Relaxed structures from a DFT study of Co(iPr-amd)2 adsorbed on Co/Si-terminated CoSi(100) precovered with 20.5 Co per nm²

They can include metastable forms and reference structures, such as a clean host or a free molecule. Learned potentials proposed many of the starting structures, and made any amorphous part.

A slab (C16Co97H34N4Si64, net moment 51.4 μB), relaxed in rev-vdW-DF2 with the first 64 atoms held:
215
Lattice="12.4992 0 0 0 12.4992 0 0 0 27.5" pbc="T T F"
Co 0 2.219 6
Co 6.25 2.219 6
Co 3.125 5.344 6
Co 9.374 5.344 6
Co 0 8.469 6
Co 6.25 8.469 6
Co 3.125 11.594 6
Co 9.374 11.594 6
Si 0.983 0 6.055
Si 7.232 0 6.055
Si 4.107 3.125 6.055
Si 10.357 3.125 6.055
Si 0.983 6.25 6.055
Si 7.232 6.25 6.055
Si 4.107 9.374 6.055
Si 10.357 9.374 6.055
Si 4.687 0.58 6.874
Si 10.937 0.58 6.874
Co 2.468 1.562 6.929
Co 8.718 1.562 6.929
Si 1.562 3.704 6.874
Si 7.812 3.704 6.874
Co 5.593 4.687 6.929
Co 11.842 4.687 6.929
Si 4.687 6.829 6.874
Si 10.937 6.829 6.874
Co 2.468 7.812 6.929
Co 8.718 7.812 6.929
Si 1.562 9.954 6.874
Si 7.812 9.954 6.874
Co 5.593 10.937 6.929
Co 11.842 10.937 6.929
Co 4.687 2.468 8.21
Co 10.937 2.468 8.21
Co 1.562 5.593 8.21
Co 7.812 5.593 8.21
Co 4.687 8.718 8.21
Co 10.937 8.718 8.21
Co 1.562 11.842 8.21
Co 7.812 11.842 8.21
Si 0.58 1.562 8.264
Si 6.829 1.562 8.264
Si 3.704 4.687 8.264
Si 9.954 4.687 8.264
Si 0.58 7.812 8.264
Si 6.829 7.812 8.264
Si 3.704 10.937 8.264
Si 9.954 10.937 8.264
Co 5.344 0 9.138
Co 11.594 0 9.138
Si 3.125 0.983 9.084
Si 9.374 0.983 9.084
Co 2.219 3.125 9.138
Co 8.469 3.125 9.138
Si 0 4.107 9.084
Si 6.25 4.107 9.084
Co 5.344 6.25 9.138
Co 11.594 6.25 9.138
Si 3.125 7.232 9.084
Si 9.374 7.232 9.084
Co 2.219 9.374 9.138
Co 8.469 9.374 9.138
Si 0 10.357 9.084
Si 6.25 10.357 9.084
Co 0.013 2.221 10.427
Co 6.252 2.214 10.428
Co 3.127 5.336 10.42
Co 9.368 5.331 10.425
Co 6.249 8.461 10.419
Co 12.497 8.463 10.42
Co 3.131 11.599 10.424
Co 9.384 11.593 10.419
Si 0.998 0.013 10.48
Si 7.242 -0.001 10.462
Si 4.118 3.12 10.483
Si 10.365 3.123 10.476
Si 0.986 6.248 10.466
Si 7.232 6.234 10.48
Si 4.111 9.379 10.468
Si 10.361 9.37 10.47
Si 4.671 0.575 11.313
Si 10.939 0.579 11.293
Si 1.559 3.697 11.311
Si 7.793 3.69 11.323
Si 4.671 6.817 11.293
Si 10.913 6.819 11.287
Co 2.469 7.809 11.337
Co 8.716 7.794 11.344
Si 7.801 9.94 11.284
Si 1.55 9.957 11.283
Co 5.601 10.934 11.338
Co 11.857 10.933 11.33
Co 2.493 1.568 11.374
Co 8.742 1.563 11.352
Co 5.609 4.674 11.362
Co 11.846 4.678 11.35
Co 4.717 2.463 12.635
Co 10.984 2.466 12.614
Co 1.573 5.602 12.596
Co 7.805 5.568 12.634
Co 4.693 8.719 12.59
Co 10.939 8.709 12.604
Co 1.604 11.848 12.608
Co 7.849 11.831 12.582
Si 0.639 1.527 12.73
Si 6.864 1.506 12.662
Si 3.733 4.632 12.688
Si 9.955 4.62 12.717
Si 0.579 7.761 12.703
Si 6.836 7.75 12.696
Si 3.733 10.911 12.722
Si 9.988 10.883 12.685
Co 5.306 0.011 13.509
Co 11.575 0.004 13.484
Co 2.194 3.158 13.546
Co 11.489 6.245 13.478
Co 5.265 6.251 13.486
Co 2.144 9.375 13.462
Co 8.417 9.365 13.482
Si 0.037 10.411 13.523
Si 6.279 10.394 13.525
Si 9.415 1.037 13.557
Co 8.391 3.146 13.572
Si 0.037 4.162 13.559
Si 9.38 7.238 13.554
Si 3.133 7.276 13.553
Si 3.176 1.099 13.708
Si 6.25 4.175 13.733
Co 6.335 2.109 14.728
Co 0.12 2.267 14.832
Co 3.162 5.342 14.751
Co 9.325 5.29 14.824
Co 0.029 8.534 14.799
Co 6.324 8.499 14.784
Co 9.497 11.605 14.775
Co 3.262 11.66 14.832
Co 0.904 6.263 14.932
Co 4.021 9.387 14.93
Co 7.244 12.376 14.931
Co 1.022 0.067 14.994
Co 4.17 3.106 15.024
Co 10.338 3.054 14.987
Co 7.123 6.184 14.995
Co 10.284 9.353 14.999
Co 11.026 0.773 15.639
Co 8.631 1.598 15.608
Co 11.633 4.827 15.576
Co 10.896 7.058 15.646
Co 4.578 7.175 15.597
Co 8.587 7.854 15.59
Co 2.287 7.953 15.603
Co 1.585 10.223 15.62
Co 5.545 10.933 15.601
Co 11.794 11.017 15.591
Co 1.46 4.023 15.671
Co 7.867 10.133 15.682
Co 4.873 0.691 15.842
Co 5.277 4.985 15.838
Co 2.546 1.689 15.937
Co 7.576 3.827 15.905
H 9.48 1.319 17.283
H 0.589 4.222 17.303
H 7.779 0.679 17.506
Co 5.037 2.789 17.512
H 2.304 4.891 17.499
N 4.635 0.855 17.714
N 7.074 3.139 17.704
C 6.876 4.52 17.723
N 5.451 4.718 17.714
H 4.496 7.424 17.692
H 5.499 10.642 17.703
C 3.215 1.064 17.761
N 3.033 2.445 17.76
H 2.464 11.572 17.948
C 8.606 1.219 18
C 1.481 4.348 18.003
H 8.874 5.294 17.958
H 7.615 6.518 17.951
H 1.217 0.305 18.054
C 7.855 5.508 18.31
C 2.248 0.07 18.354
H 1.061 2.312 18.445
H 9.052 3.264 18.389
C 8.19 2.586 18.521
H 6.368 0.262 18.631
C 1.916 3.003 18.561
C 4.92 7.053 18.65
H 3.729 5.301 18.653
H 5.952 7.419 18.728
C 5.145 11.031 18.681
C 5.302 0.051 18.78
H 9.012 0.554 18.778
H 1.067 5.032 18.761
C 4.794 5.534 18.778
H 4.114 10.686 18.827
H 7.863 5.511 19.414
H 4.323 7.528 19.446
H 5.78 10.558 19.447
H 2.288 0.027 19.456
C 7.858 2.55 20.014
C 2.244 3.075 20.054
C 4.928 0.522 20.193
H 7.034 1.861 20.227
C 5.2 5.093 20.191
H 4.893 1.619 20.253
H 3.064 3.773 20.254
H 5.235 3.997 20.272
H 7.587 3.542 20.394
H 3.957 0.126 20.517
H 2.523 2.091 20.452
H 6.177 5.497 20.485
H 8.745 2.206 20.569
H 1.355 3.422 20.603
H 5.679 0.159 20.911
H 4.464 5.47 20.917

A slab (C16Co97H34N4Si64, net moment 54.5 μB), relaxed in rev-vdW-DF2 with the first 64 atoms held:
215
Lattice="12.4992 0 0 0 12.4992 0 0 0 27.5" pbc="T T F"
Co 0 2.219 6
Co 6.25 2.219 6
Co 3.125 5.344 6
Co 9.374 5.344 6
Co 0 8.469 6
Co 6.25 8.469 6
Co 3.125 11.594 6
Co 9.374 11.594 6
Si 0.983 0 6.055
Si 7.232 0 6.055
Si 4.107 3.125 6.055
Si 10.357 3.125 6.055
Si 0.983 6.25 6.055
Si 7.232 6.25 6.055
Si 4.107 9.374 6.055
Si 10.357 9.374 6.055
Si 4.687 0.58 6.874
Si 10.937 0.58 6.874
Co 2.468 1.562 6.929
Co 8.718 1.562 6.929
Si 1.562 3.704 6.874
Si 7.812 3.704 6.874
Co 5.593 4.687 6.929
Co 11.842 4.687 6.929
Si 4.687 6.829 6.874
Si 10.937 6.829 6.874
Co 2.468 7.812 6.929
Co 8.718 7.812 6.929
Si 1.562 9.954 6.874
Si 7.812 9.954 6.874
Co 5.593 10.937 6.929
Co 11.842 10.937 6.929
Co 4.687 2.468 8.21
Co 10.937 2.468 8.21
Co 1.562 5.593 8.21
Co 7.812 5.593 8.21
Co 4.687 8.718 8.21
Co 10.937 8.718 8.21
Co 1.562 11.842 8.21
Co 7.812 11.842 8.21
Si 0.58 1.562 8.264
Si 6.829 1.562 8.264
Si 3.704 4.687 8.264
Si 9.954 4.687 8.264
Si 0.58 7.812 8.264
Si 6.829 7.812 8.264
Si 3.704 10.937 8.264
Si 9.954 10.937 8.264
Co 5.344 0 9.138
Co 11.594 0 9.138
Si 3.125 0.983 9.084
Si 9.374 0.983 9.084
Co 2.219 3.125 9.138
Co 8.469 3.125 9.138
Si 0 4.107 9.084
Si 6.25 4.107 9.084
Co 5.344 6.25 9.138
Co 11.594 6.25 9.138
Si 3.125 7.232 9.084
Si 9.374 7.232 9.084
Co 2.219 9.374 9.138
Co 8.469 9.374 9.138
Si 0 10.357 9.084
Si 6.25 10.357 9.084
Co 0.001 2.213 10.422
Co 6.252 2.213 10.422
Co 3.131 5.345 10.424
Co 9.383 5.341 10.422
Co 0.008 8.466 10.422
Co 6.249 8.464 10.426
Co 3.128 11.586 10.423
Co 9.368 11.583 10.425
Si 4.114 3.124 10.468
Si 10.364 3.122 10.472
Si 7.242 6.248 10.463
Si 0.997 6.255 10.477
Si 4.115 9.37 10.483
Si 10.363 9.371 10.47
Si 0.988 12.496 10.471
Si 7.233 12.49 10.481
Si 4.675 0.566 11.3
Si 10.919 0.57 11.289
Co 8.723 1.549 11.346
Co 2.474 1.557 11.341
Si 1.55 3.701 11.288
Si 7.805 3.692 11.289
Co 5.606 4.686 11.338
Co 11.857 4.684 11.338
Si 4.668 6.823 11.313
Si 10.933 6.824 11.295
Co 8.734 7.813 11.347
Si 1.556 9.943 11.303
Si 7.789 9.945 11.315
Co 11.845 10.926 11.343
Co 2.492 7.806 11.365
Co 5.607 10.925 11.364
Co 4.7 2.468 12.594
Co 10.953 2.462 12.607
Co 1.602 5.59 12.609
Co 7.846 5.585 12.59
Co 4.709 8.71 12.632
Co 10.964 8.71 12.604
Co 1.572 11.844 12.603
Co 7.81 11.828 12.63
Si 0.594 1.51 12.707
Si 6.842 1.508 12.703
Si 3.737 4.649 12.697
Si 9.989 4.637 12.697
Si 0.622 7.763 12.706
Si 6.854 7.753 12.661
Si 3.724 10.877 12.697
Si 9.958 10.868 12.7
Co 5.278 0 13.504
Co 2.156 3.129 13.478
Co 8.421 3.124 13.493
Si 6.283 4.14 13.524
Si 0.036 4.162 13.541
Co 5.3 6.263 13.528
Co 11.56 6.262 13.502
Co 2.165 9.373 13.512
Si 0.027 10.394 13.548
Co 11.518 12.488 13.481
Si 3.141 1.029 13.562
Si 9.401 1.008 13.552
Si 9.404 7.284 13.562
Co 8.38 9.392 13.554
Si 3.169 7.328 13.711
Si 6.251 10.423 13.695
Co 6.332 2.242 14.805
Co 0.051 2.268 14.801
Co 3.247 5.347 14.79
Co 9.477 5.358 14.796
Co 6.326 8.4 14.76
Co 0.086 8.484 14.804
Co 3.185 11.603 14.774
Co 9.381 11.565 14.792
Co 7.228 6.13 14.944
Co 4.029 3.092 14.965
Co 10.303 3.094 15.003
Co 1.017 6.264 14.974
Co 4.077 9.347 15.009
Co 10.314 9.306 14.973
Co 7.151 12.428 15.006
Co 0.913 12.476 14.981
Co 10.933 0.785 15.647
Co 4.618 0.889 15.643
Co 8.607 1.61 15.597
Co 2.297 1.67 15.624
Co 5.555 4.641 15.604
Co 11.776 4.779 15.605
Co 8.593 7.877 15.607
Co 11.694 11.02 15.589
Co 1.573 3.946 15.654
Co 7.862 3.878 15.713
Co 10.939 7.036 15.676
Co 1.505 10.224 15.659
Co 4.818 6.904 15.839
Co 5.365 11.162 15.834
Co 2.364 7.982 15.917
Co 7.689 10.126 15.869
Co 5.396 8.979 16.882
H 12.434 8.244 17.341
H 9.698 10.988 17.337
H 7.693 6.714 17.38
H 3.398 11.142 17.59
N 2.542 7.425 17.745
N 7.713 10.757 17.717
N 4.933 7.261 17.796
N 5.395 10.802 17.803
H 4.261 4.637 17.885
C 3.67 6.699 17.959
H 4.597 0.839 18.132
H 8.744 0.683 18.226
H 0.912 6.132 18.22
H 2.567 4.878 18.319
H 7.457 8.241 18.307
C 9.077 11.027 18.252
C 7.381 7.144 18.353
C 0.273 8.168 18.387
C 6.613 10.977 18.423
C 4.1 11.232 18.438
C 3.579 5.274 18.472
C 1.341 7.097 18.566
H 9.652 8.963 18.572
H 10.371 0.178 18.722
H 5.949 5.601 18.674
C 5.975 6.703 18.719
H 0.655 9.16 18.682
C 9.3 12.434 18.816
C 4.056 0.204 18.858
H 3.008 0.54 18.869
H 11.9 7.924 19.011
H 8.091 6.782 19.112
H 3.53 9.257 19.117
C 9.619 9.905 19.139
H 10.65 10.154 19.436
H 3.849 5.161 19.532
C 3.549 10.284 19.505
H 2.51 10.58 19.724
H 6.721 0.017 19.92
H 9.027 0.047 19.874
H 4.479 0.39 19.856
C 6.67 11.419 19.862
C 1.646 7.017 20.071
C 5.67 7.178 20.147
H 9.033 9.738 20.055
H 5.816 8.268 20.213
H 2.323 6.203 20.349
H 2.075 7.966 20.423
H 7.553 11.015 20.363
H 5.784 11.094 20.411
H 4.639 6.961 20.456
H 4.098 10.297 20.458
H 0.703 6.853 20.614
H 6.355 6.694 20.859

A slab (C16Co97H34N4Si64, net moment 51.1 μB), relaxed in rev-vdW-DF2 with the first 64 atoms held:
215
Lattice="12.4992 0 0 0 12.4992 0 0 0 27.5" pbc="T T F"
Co 0 2.219 6
Co 6.25 2.219 6
Co 3.125 5.344 6
Co 9.374 5.344 6
Co 0 8.469 6
Co 6.25 8.469 6
Co 3.125 11.594 6
Co 9.374 11.594 6
Si 0.983 0 6.055
Si 7.232 0 6.055
Si 4.107 3.125 6.055
Si 10.357 3.125 6.055
Si 0.983 6.25 6.055
Si 7.232 6.25 6.055
Si 4.107 9.374 6.055
Si 10.357 9.374 6.055
Si 4.687 0.58 6.874
Si 10.937 0.58 6.874
Co 2.468 1.562 6.929
Co 8.718 1.562 6.929
Si 1.562 3.704 6.874
Si 7.812 3.704 6.874
Co 5.593 4.687 6.929
Co 11.842 4.687 6.929
Si 4.687 6.829 6.874
Si 10.937 6.829 6.874
Co 2.468 7.812 6.929
Co 8.718 7.812 6.929
Si 1.562 9.954 6.874
Si 7.812 9.954 6.874
Co 5.593 10.937 6.929
Co 11.842 10.937 6.929
Co 4.687 2.468 8.21
Co 10.937 2.468 8.21
Co 1.562 5.593 8.21
Co 7.812 5.593 8.21
Co 4.687 8.718 8.21
Co 10.937 8.718 8.21
Co 1.562 11.842 8.21
Co 7.812 11.842 8.21
Si 0.58 1.562 8.264
Si 6.829 1.562 8.264
Si 3.704 4.687 8.264
Si 9.954 4.687 8.264
Si 0.58 7.812 8.264
Si 6.829 7.812 8.264
Si 3.704 10.937 8.264
Si 9.954 10.937 8.264
Co 5.344 0 9.138
Co 11.594 0 9.138
Si 3.125 0.983 9.084
Si 9.374 0.983 9.084
Co 2.219 3.125 9.138
Co 8.469 3.125 9.138
Si 0 4.107 9.084
Si 6.25 4.107 9.084
Co 5.344 6.25 9.138
Co 11.594 6.25 9.138
Si 3.125 7.232 9.084
Si 9.374 7.232 9.084
Co 2.219 9.374 9.138
Co 8.469 9.374 9.138
Si 0 10.357 9.084
Si 6.25 10.357 9.084
Co 0.002 2.211 10.42
Co 6.247 2.21 10.421
Co 3.125 5.343 10.42
Co 9.38 5.339 10.419
Co 0.015 8.472 10.429
Co 6.249 8.464 10.424
Co 3.132 11.589 10.431
Co 9.375 11.585 10.423
Si 4.11 3.117 10.471
Si 10.364 3.121 10.47
Si 7.239 6.248 10.464
Si 0.989 6.257 10.477
Si 4.117 9.379 10.485
Si 10.367 9.373 10.472
Si 0.997 12.495 10.478
Si 7.234 12.49 10.477
Si 4.669 0.565 11.318
Si 10.925 0.57 11.289
Co 8.724 1.549 11.339
Si 1.547 3.696 11.293
Si 7.799 3.695 11.283
Co 5.598 4.679 11.334
Co 11.851 4.679 11.34
Si 4.673 6.833 11.294
Si 10.932 6.827 11.287
Co 8.731 7.808 11.335
Si 1.568 9.948 11.316
Si 7.792 9.948 11.302
Co 11.862 10.928 11.349
Co 2.483 1.554 11.36
Co 2.479 7.817 11.36
Co 5.609 10.935 11.358
Co 4.694 2.464 12.61
Co 10.951 2.458 12.605
Co 1.57 5.589 12.606
Co 7.831 5.589 12.59
Co 4.707 8.732 12.633
Co 10.973 8.716 12.607
Co 1.604 11.838 12.625
Co 7.821 11.832 12.621
Si 0.604 1.505 12.692
Si 6.84 1.501 12.688
Si 3.714 4.634 12.682
Si 9.971 4.633 12.697
Si 0.622 7.774 12.745
Si 6.848 7.763 12.68
Si 3.751 10.894 12.732
Si 9.975 10.88 12.696
Co 5.285 0.021 13.539
Co 11.533 0.002 13.489
Si 9.392 1.006 13.547
Co 2.147 3.12 13.493
Co 8.41 3.114 13.476
Si 6.286 4.134 13.525
Co 5.292 6.236 13.476
Co 11.525 6.246 13.476
Si 9.403 7.274 13.53
Co 8.407 9.375 13.493
Si 0.058 10.4 13.55
Si 0.009 4.135 13.566
Si 3.188 7.293 13.571
Co 2.207 9.401 13.566
Si 3.151 1.077 13.677
Si 6.244 10.424 13.655
Co 0.063 2.19 14.787
Co 6.297 2.223 14.77
Co 3.17 5.341 14.772
Co 9.431 5.375 14.798
Co 6.304 8.431 14.761
Co 0.106 8.543 14.837
Co 3.19 11.646 14.802
Co 9.431 11.577 14.798
Co 4.01 3.066 14.982
Co 10.288 3.063 14.979
Co 0.875 6.173 14.975
Co 7.169 6.173 14.976
Co 10.309 9.309 14.986
Co 0.93 12.436 14.965
Co 7.16 12.414 15.027
Co 4.03 9.294 15.25
Co 8.567 1.609 15.595
Co 1.499 3.938 15.638
Co 5.493 4.692 15.581
Co 11.669 4.75 15.631
Co 4.697 6.96 15.647
Co 2.296 7.776 15.573
Co 8.624 7.826 15.585
Co 11.735 11.018 15.581
Co 10.871 0.791 15.657
Co 7.839 3.889 15.664
Co 10.968 7.043 15.671
Co 7.781 10.125 15.655
Co 4.655 0.888 15.769
Co 5.407 11.078 15.789
Co 2.247 1.66 15.888
Co 1.702 10.162 15.861
C 3.981 9.438 17.301
H 5.316 7.731 17.401
Co 3.437 11.878 17.428
H 12.213 2.273 17.505
H 6.079 3.279 17.458
H 12.405 9.842 17.494
N 4.885 10.56 17.531
N 4.314 1.18 17.624
N 2.636 10.009 17.576
H 7.822 10.298 17.626
N 2.085 0.817 17.657
C 3.039 1.827 17.745
H 3.577 7.323 17.695
C 4.365 8.079 17.875
H 3.557 3.888 18.021
H 1.734 8.195 18.113
H 6.996 8.751 18.065
H 0.344 12.351 18.072
H 6.247 0.863 18.209
H 1.841 3.54 18.233
C 2.85 3.154 18.429
C 7.175 9.787 18.379
C 0.876 0.711 18.51
C 12.384 1.877 18.519
C 5.983 2.937 18.506
C 1.749 9.228 18.521
C 0.297 9.7 18.52
C 5.428 1.509 18.563
C 5.901 10.595 18.635
H 6.216 11.644 18.64
H 11.419 1.506 18.9
H 6.995 2.937 18.942
H 4.579 8.054 18.955
H 12.167 8.924 18.983
H 5.376 3.661 19.064
H 0.168 10.631 19.086
H 0.2 2.704 19.172
H 7.792 9.763 19.293
H 2.986 3.09 19.524
C 1.308 0.384 19.942
C 5.077 1.156 20.014
C 2.201 9.141 19.983
C 5.368 10.282 20.04
H 2.041 12.065 19.952
H 4.535 0.206 20.077
H 3.176 8.668 20.119
H 4.353 10.667 20.187
H 5.371 9.207 20.265
H 1.766 1.262 20.422
H 0.437 0.088 20.547
H 4.454 1.935 20.476
H 1.463 8.533 20.529
H 2.223 10.132 20.457
H 5.998 1.076 20.612
H 6.026 10.764 20.779

A slab (C16Co97H34N4Si64, net moment 55 μB), relaxed in rev-vdW-DF2 with the first 64 atoms held:
215
Lattice="12.4992 0 0 0 12.4992 0 0 0 27.5" pbc="T T F"
Co 0 2.219 6
Co 6.25 2.219 6
Co 3.125 5.344 6
Co 9.374 5.344 6
Co 0 8.469 6
Co 6.25 8.469 6
Co 3.125 11.594 6
Co 9.374 11.594 6
Si 0.983 0 6.055
Si 7.232 0 6.055
Si 4.107 3.125 6.055
Si 10.357 3.125 6.055
Si 0.983 6.25 6.055
Si 7.232 6.25 6.055
Si 4.107 9.374 6.055
Si 10.357 9.374 6.055
Si 4.687 0.58 6.874
Si 10.937 0.58 6.874
Co 2.468 1.562 6.929
Co 8.718 1.562 6.929
Si 1.562 3.704 6.874
Si 7.812 3.704 6.874
Co 5.593 4.687 6.929
Co 11.842 4.687 6.929
Si 4.687 6.829 6.874
Si 10.937 6.829 6.874
Co 2.468 7.812 6.929
Co 8.718 7.812 6.929
Si 1.562 9.954 6.874
Si 7.812 9.954 6.874
Co 5.593 10.937 6.929
Co 11.842 10.937 6.929
Co 4.687 2.468 8.21
Co 10.937 2.468 8.21
Co 1.562 5.593 8.21
Co 7.812 5.593 8.21
Co 4.687 8.718 8.21
Co 10.937 8.718 8.21
Co 1.562 11.842 8.21
Co 7.812 11.842 8.21
Si 0.58 1.562 8.264
Si 6.829 1.562 8.264
Si 3.704 4.687 8.264
Si 9.954 4.687 8.264
Si 0.58 7.812 8.264
Si 6.829 7.812 8.264
Si 3.704 10.937 8.264
Si 9.954 10.937 8.264
Co 5.344 0 9.138
Co 11.594 0 9.138
Si 3.125 0.983 9.084
Si 9.374 0.983 9.084
Co 2.219 3.125 9.138
Co 8.469 3.125 9.138
Si 0 4.107 9.084
Si 6.25 4.107 9.084
Co 5.344 6.25 9.138
Co 11.594 6.25 9.138
Si 3.125 7.232 9.084
Si 9.374 7.232 9.084
Co 2.219 9.374 9.138
Co 8.469 9.374 9.138
Si 0 10.357 9.084
Si 6.25 10.357 9.084
Co 0.001 2.216 10.422
Co 6.251 2.212 10.421
Co 3.13 5.341 10.421
Co 9.384 5.348 10.426
Co 0.003 8.465 10.429
Co 6.257 8.466 10.421
Co 3.121 11.584 10.425
Co 9.377 11.586 10.422
Si 4.113 3.12 10.47
Si 10.363 3.132 10.473
Si 0.99 6.252 10.469
Si 7.246 6.254 10.474
Si 4.113 9.373 10.47
Si 10.367 9.369 10.48
Si 0.985 12.491 10.478
Si 7.238 12.496 10.469
Si 4.67 0.568 11.291
Si 10.925 0.571 11.298
Co 2.474 1.549 11.345
Co 8.727 1.555 11.339
Si 1.551 3.695 11.29
Si 7.805 3.701 11.285
Co 5.609 4.681 11.332
Si 4.681 6.825 11.289
Si 10.924 6.824 11.319
Si 1.544 9.947 11.319
Si 7.803 9.943 11.3
Co 5.595 10.928 11.344
Co 11.849 4.691 11.35
Co 2.479 7.817 11.352
Co 8.741 7.805 11.36
Co 11.86 10.927 11.359
Co 4.7 2.458 12.604
Co 10.95 2.474 12.599
Co 1.594 5.588 12.593
Co 7.858 5.591 12.604
Co 4.719 8.713 12.599
Co 10.967 8.717 12.628
Co 1.57 11.833 12.627
Co 7.822 11.842 12.6
Si 0.593 1.512 12.695
Si 6.844 1.505 12.699
Si 3.736 4.633 12.687
Si 9.991 4.662 12.745
Si 0.608 7.765 12.69
Si 6.868 7.765 12.704
Si 3.713 10.873 12.712
Si 9.976 10.878 12.683
Co 11.533 0.003 13.497
Co 2.171 3.121 13.487
Co 8.404 3.122 13.467
Si 0.033 4.152 13.545
Si 6.287 4.152 13.529
Co 5.304 6.255 13.482
Co 11.548 6.28 13.547
Co 8.415 9.371 13.505
Si 6.279 10.394 13.549
Co 5.273 12.487 13.488
Si 3.153 1.002 13.558
Si 9.396 1.028 13.561
Si 3.158 7.289 13.555
Co 2.135 9.406 13.572
Si 9.415 7.315 13.657
Si 0.009 10.426 13.67
Co 0.077 2.233 14.795
Co 6.298 2.253 14.791
Co 3.223 5.359 14.783
Co 0.1 8.446 14.805
Co 6.352 8.49 14.82
Co 3.135 11.557 14.82
Co 9.437 11.59 14.755
Co 9.517 5.409 14.871
Co 0.981 6.154 14.942
Co 7.257 6.264 14.939
Co 4.051 3.087 14.998
Co 10.274 3.125 14.959
Co 4.088 9.306 14.966
Co 10.323 9.336 14.995
Co 0.917 12.413 14.998
Co 7.18 12.458 14.984
Co 10.861 0.895 15.624
Co 2.347 1.612 15.596
Co 8.54 1.688 15.606
Co 7.828 3.962 15.625
Co 11.807 4.656 15.638
Co 5.515 4.782 15.576
Co 2.357 7.895 15.603
Co 5.472 11.008 15.603
Co 4.686 0.778 15.652
Co 1.614 3.878 15.689
Co 4.69 7.038 15.652
Co 7.779 10.194 15.672
Co 11.625 11.155 15.79
Co 11.137 6.936 15.922
Co 8.697 7.91 15.865
Co 1.483 10.136 15.991
Co 11.613 9.013 16.897
H 6.767 7.332 17.338
H 9.516 11.053 17.511
H 0.844 5.595 17.574
H 1.443 7.27 17.644
H 4.025 9.74 17.576
H 3.725 12.254 17.583
N 8.765 7.385 17.737
N 11.53 10.904 17.769
H 10.735 0.929 17.884
N 1.356 10.725 17.893
N 11.111 7.299 17.959
H 7.588 5.018 18.142
H 9.006 0.639 18.22
C 0.997 6.455 18.247
C 7.375 7.188 18.251
C 10.204 11.335 18.329
C 0.202 11.106 18.447
C 10.029 0.352 18.515
H 5.954 5.591 18.521
C 9.831 7.131 18.472
H 2.548 0.558 18.643
C 3.554 9.719 18.572
C 3.25 12.213 18.582
C 7.024 5.769 18.721
H 3.078 8.735 18.698
H 6.985 9.273 18.685
C 2.561 10.858 18.758
C 12.207 6.894 18.914
H 1.73 6.165 19.017
C 6.913 8.298 19.194
H 9.746 9.468 19.334
H 4.349 9.821 19.327
H 4.038 12.347 19.339
H 5.856 8.125 19.447
H 0.628 8.795 19.381
H 11.853 6.013 19.469
H 10.173 0.696 19.552
C 9.736 10.544 19.551
H 7.196 5.585 19.791
H 2.229 10.782 19.805
H 8.695 10.829 19.771
C 0.178 11.733 19.822
H 9.776 5.488 19.86
C 9.665 6.585 19.875
C 0.046 8.021 19.902
H 0.967 12.488 19.923
H 11.726 12.218 20.027
H 7.482 8.356 20.133
H 8.677 6.811 20.27
H 11.658 8.501 20.336
H 10.332 10.731 20.455
H 10.4 6.986 20.578
H 0.341 10.971 20.602
H 0.667 7.628 20.722
